{"compound": "NH3-mediated Ge–Si bond hydrolysis in GeH2(SiH3)–SiH3 (SiGe cluster model) in water", "system": "with 3 extra water molecules treated explicitly, 1 mol L⁻¹ etchant, direct pathway involving no adduct", "method": "ωB97M-V/SMD//B3LYP-D4", "remark": "this method missed its lab check; no saddle was found, so a constrained structure stands in for it", "electronic energy of the first transition state relative to the separated reactants (Ge-O forms, Ge-Si breaks and H transfer) [kJ/mol]": 98.9}